First-principles data

We ran HSE06 on C in place of Si close to the boundary between the SiO<sub>2</sub> film and the 4H-SiC(11-20) substrate (4H-SiC region, 2.3 Å from interface no. 1, 4 C in the site's first coordination shell) (remark: one site in one model; this method missed its lab check) and found that its isotropic C-13 hyperfine parameter of the atom with the largest spin population, charge +1 is 80.1 MHz.